DFT results

Q: What does r²SCAN+rVV10 give for silver gold bromide (AgAuBr₄) [C2/c, No. 15]?
A: The E_hull is 0.0 meV atom⁻¹, the cohesive energy per atom is 2.44 eV per atom, the theoretical density is 6.28 g/cm3 and the formation enthalpy with spin-orbit coupling is -0.293 eV per atom.

Q: What does r2SCAN meta-GGA give for magnesium zirconium titanium nitride (MgZrTi₂N) [P4/mmm, No. 123]?
A: The imaginary part of the interband dielectric function at 0.5 eV is 36, the imaginary part of the interband dielectric function at 0.75 eV is 29, the imaginary part of the interband dielectric function at 1 eV is 31, the imaginary part of the interband dielectric function at 1.25 eV is 25, the imaginary part of the interband dielectric function at 1.5 eV is 23 and the imaginary part of the interband dielectric function at 2 eV is 18.